orthorhombic Ti$_{5}$MnCo$_{6}$ (Cmmm, #65) / r²SCAN / Ti 3d partial density of states at the Fermi level per eV per Ti atom 0.62 / Mn 3d partial density of states at the Fermi level per eV per Mn atom 0.22 / Co 3d partial density of states at the Fermi level per eV per Co atom 0.16
monoclinic MgSb$_{2}$F$_{8}$ (C2/m, #12) / r2SCAN+rVV10 / crystal density 4.36 g/cm³
cubic MgNiPtIn (F$\bar{4}$3m, #216) / r²SCAN / R(450 nm) 50 % / R(550 nm) 54 % / R(633 nm) 48 % / R(650 nm) 48 %
cubic HfFe$_{4}$Ag (F$\bar{4}$3m, #216) / r²SCAN / imaginary part of the interband dielectric function at 0.5 eV 55 / imaginary part of the interband dielectric function at 0.75 eV 85 / imaginary part of the interband dielectric function at 1 eV 52 / imaginary part of the interband dielectric function at 1.25 eV 40 / imaginary part of the interband dielectric function at 1.5 eV 34 / imaginary part of the interband dielectric function at 2 eV 20